| Crystal | Space group | System | Functional | Remark | Result |
|---|---|---|---|---|---|
| ordered Ge₂.₅Si₀.₅C | #6 | - | r²SCAN | - | lattice parameter along the a axis 5.988 Å; b-axis lattice constant 3.591 Å; lattice parameter c 6.373 Å; ρ_calc 5.032 g/cm^3; mean nearest-neighbor separation 2.007 Å; angle β between the conventional lattice vectors a and c 90.57 ° |
| 1T-PtS₂ | - | platinum-site rhenium, 1/9 substitution | r2SCAN+rVV10 | - | lattice parameter along the a axis 3.546 Å; lattice parameter c 5.220 Å; average nearest-neighbor distance at the 6-coordinate dopant site 2.424 Å; per-atom volume change ΔV/V_0 1.424 % |
| ZrSn₃Se₈ | #2 | selenium-site iodine (site 1 of 4), 1/16 substitution | HSE06 | doubtful: it includes the strain energy of another functional's geometry | substitutional energy -0.20 eV |
| MgCdZn₂O₄ | #65 | neutral antisite magnesium on the cadmium sublattice, vs. pure elements, 32 atoms/cell | BEEF-vdW | doubtful: it includes the strain energy of another functional's geometry | E_form -4.05 eV |
| LaIrCu | #12 | neutral interstitial hydrogen, vs. pure elements, 36 atoms/cell | r²SCAN | - | E_form 0.12 eV |
| Ti8In | I4/mmm | - | vdW-DF-cx | doubtful: it includes the strain energy of another functional's geometry | ΔH_f -0.05 eV/atom |
| ordered ZnS₀.₂₅Te₀.₇₅ | #160 | neutral vacancy on the sulfur sublattice, supercell size: 32 atoms | LC-ωPBE | - | computed widest band gap in the vicinity of the Fermi level 6.277 eV; computed HOMO-LUMO energy gap ΔE_HL 6.277 eV |
| La₄N₂SSe₂ | #12 | - | PET-OMat-S (machine-learned potential) | - | ΔH_f -1.90 eV/atom |
| In3AlSb4 | R3m | Te substituting for Sb (site 4 of 4), 1 in 16 | LDA | - | computed HOMO-LUMO energy gap ΔE_HL 0.000 eV |
| Ti₂Co₂Cu | #127 | (100) facet, 10.0 Å slab | HISS | - | computed VBM–CBM gap 0.00 eV |
| Y3PS2 | P-3m1 | - | r²SCAN | - | lattice parameter along the a axis 3.946 Å; lattice parameter c 9.659 Å; ρ_calc 4.612 g/cm^3; mean nearest-neighbor separation 2.771 Å; minimum distance between any two atoms 2.767 Å |
| LaInOSe₂ | #129 | (100) facet, 8.2 Å slab | r²SCAN | - | valence band maximum below the vacuum level 4.80 eV |
| BaSrCa₂Pt | #10 | calcium-site lanthanum, 1/12 substitution | HSE06 | doubtful: it includes the strain energy of another functional's geometry | substitutional energy -0.17 eV |
| ordered Cd₀.₅Zn₀.₅Se | #31 | (100) facet, 4.1 Å slab | HSE06 | - | electron affinity (EA) 3.25 eV |
| CsKC2 | Pnma | (010) surface, 14.6 Å film | r²SCAN | - | E_surf 0.30 J/m² |
| Ag₂PbBr₄ | #12 | (110) facet, 12.7 Å slab | GGA-PBEsol | - | mean nearest-neighbor separation 2.666 Å; z_max − z_min of the slab's atomic positions 11.38 Å; minimum distance between any two atoms 2.589 Å |